Computed values

At the DFT (PBE) level, the strontium aluminum hafnium oxide SrAl₂HfO₆ (No. 44) shows a calculated band gap of 4.1 eV.